When an O atom (bonded to 2 Ga and 1 Zn at 1.83 to 1.97 Å) in amorphous InGaZnO4 quenched at 3 K/ps (no defects, quench #8) is calculated with r²SCAN with semicore states (remark: such values missed their lab check; a learned potential made the glass), the ¹⁷O NMR quadrupolar coupling parameter C_Q is 4.48 MHz.